{"compound": "titanium selenide (Ti2Se)", "space_group": "C2/m", "system": "(001) surface, film 9.1 angstroms in thickness", "method": "HSE06", "N(E) within ~0.2 eV of EF [states/eV per atom]": 0.450}
{"compound": "IrPt4Ni5", "space_group": "P4/mmm", "system": "(101) surface, 10.6 Å film", "method": "PBEsol", "specific surface energy [J m⁻²]": 2.48}
{"compound": "Pd4Ge", "space_group": "Cmmm", "system": "(100) surface, 6.0 Å film", "method": "rev-vdW-DF2", "remark": "doubtful: it includes the strain energy of another functional's geometry", "specific surface energy [J m⁻²]": 1.50}
{"compound": "ThRhSb", "space_group": "F-43m", "system": "(110) surface, 4.7 Å film", "method": "r²SCAN", "average nearest-neighbor distance ⟨dNN⟩ [Å]": 2.586, "vertical distance between the film's topmost and bottommost nuclei [Å]": 2.644}
{"compound": "silver tin selenide (Ag2SnSe3)", "space_group": "Cmc2_1", "system": "(010) surface, film 3.7 angstroms in thickness", "method": "PET-OMat-S (machine-learned potential)", "specific surface energy [J m⁻²]": 0.19}
{"compound": "V-Mn-In compound V6MnIn", "space_group": "Pm-3", "system": "In_Mn (q = 0) defect, 32-site supercell", "method": "PBEsol+DMFT", "long-time d-shell moment in the paramagnet (maximum over sites) [μB]": 0.261, "largest instantaneous d-shell magnetic moment [μB]": 2.047}
{"compound": "Hf3Cr3AsP2", "space_group": "P-62m", "method": "HSE03", "N(E) within ~0.4 eV of EF [states/eV per atom]": 0.587, "E_mix (ref. HfCrP and HfCrAs, both P-62m) [meV per atom]": 35.59}
{"compound": "scandium cobalt sulfide (Sc7Co2S2)", "space_group": "Imm2", "system": "(010) surface, film 20.3 angstroms in thickness", "method": "r²SCAN", "vacuum work function [eV]": 3.83}
{"compound": "Au-In-Sn compound Au4InSn2", "space_group": "Pbam", "system": "Pt_Au defect (next to 2 Au, 2 In and 3 Sn), 1/16 substitution", "method": "MS1", "remark": "doubtful", "N(E) within ~0.4 eV of EF [states/eV per atom]": 0.307}
{"compound": "mercury zinc selenide (HgZn2Se3)", "space_group": "Cc", "method": "DD-r2SCANH", "calculated largest Eg near the Fermi energy [eV]": 1.632, "calculated E_gap (HOMO-LUMO) [eV]": 1.632}
{"compound": "Ag2Cr2SiS6", "space_group": "C2/m", "method": "r²SCAN", "remark": "not the ground state", "volume per atom [Å^3/atom]": 20.2}
{"compound": "Sn2BaF5I", "space_group": "Pmma", "system": "V_I (q = 0) defect, 36-site supercell", "method": "r²SCAN", "average outward displacement of the defect's nearest neighbors [Å]": -0.004, "largest displacement of a host atom [Å]": 0.052}
{"compound": "TaHfSe3Te", "space_group": "P3m1", "system": "I_Te defect, 1/4 substitution", "method": "vdW-DF2", "remark": "doubtful: it includes the strain energy of another functional's geometry", "energy of substitution [eV]": -1.22}
{"compound": "cadmium mercury selenide (Cd3HgSe4)", "space_group": "Pmn2_1", "method": "HSE06", "a-axis lattice constant [Å]": 8.706, "length of lattice vector b [Å]": 7.537, "c [Å]": 7.104, "mass per unit volume [g/cm³]": 6.083, "average nearest-neighbor distance ⟨dNN⟩ [Å]": 2.661, "min. internuclear distance [Å]": 2.657}
{"compound": "Ga2BP3", "space_group": "P3m1", "system": "(11-20) surface, film 3.6 angstroms in thickness", "method": "TM", "remark": "doubtful: it includes the strain energy of another functional's geometry", "specific surface energy [J m⁻²]": 0.56}
{"compound": "hafnium vanadium oxide (HfVO4)", "space_group": "C2/m", "system": "(100) surface, film 18.1 angstroms in thickness", "method": "r2SCAN+rVV10", "conduction band minimum below the vacuum level [eV]": 4.08}
{"compound": "Ir-Co compound Ir3Co", "space_group": "Pmmm", "system": "Ru_Co defect, Ru doping level: 12.5%", "method": "r²SCAN", "N(E) within ~0.4 eV of EF [states/eV per atom]": 0.964, "spin polarization near EF [%]": -7.45, "total spin moment ms of the cell [μB]": 14.4, "largest local magnetic moment (spin contribution) [μB]": 1.911}
{"compound": "scandium zirconium nitride (ScZr5N6)", "space_group": "C2/m", "system": "(010) surface, film 14.5 angstroms in thickness", "method": "PBEsol", "specific surface energy [J m⁻²]": 3.03}
{"compound": "BaZnP2O7", "space_group": "P-1", "system": "Sb substituting for Zn, 1 in 4", "method": "HSE06", "a-axis lattice constant [Å]": 5.430, "length of lattice vector b [Å]": 7.604, "c [Å]": 7.618, "⟨d⟩ from the doped site to its 5 NNs [Å]": 2.421, "relative change in mean atomic volume [%]": 3.351}
{"compound": "HfMoN", "space_group": "P3m1", "system": "P substituting for N, 1 in 9", "method": "SCAN", "N(E) within ~0.4 eV of EF [states/eV per atom]": 0.404}
{"compound": "Ti-Cu-Al compound Ti6CuAl2", "space_group": "P-62m", "method": "PBEsol", "formation energy [eV per atom]": -0.20}
{"compound": "La-Ni-In compound LaNi2In", "space_group": "Pmma", "method": "r²SCAN", "a-axis lattice constant [Å]": 5.270, "length of lattice vector b [Å]": 4.104, "c [Å]": 7.162}
{"compound": "24R-SiC", "system": "Re_Si defect (site 6 of 8), Re doping level: 4.17%", "method": "r²SCAN", "remark": "doubtful: the moment doesn't fit the electron count, so bands are partly filled on this k-mesh", "total spin moment ms of the cell [μB]": 1.48, "largest local magnetic moment (spin contribution) [μB]": 0.683}
{"compound": "MgCd3Sn2O8", "space_group": "Imm2", "system": "Sb substituting for Sn, 1 in 4", "method": "r2SCAN+D3(BJ)-ATM", "energy of substitution [eV]": 1.62}